Crystal; System; Method; Remark; Bader charge of the attacked Sr [e]; Bader charge of the leaving O [e]
SrTiO3 in non-crystalline form; reaction Sr-O + HCl → Sr-Cl + H-O of one molecule with one Sr-O bond, at one 2.5 Å bond picked as typical, with the attacked Sr bonded to 8 O, and the leaving O to 1 Ti and 3 Sr at angles of 94°, 106° and 114° to the bond, before the molecule comes; r²SCAN+rVV10; a learned potential made the glass; 1.59; -1.28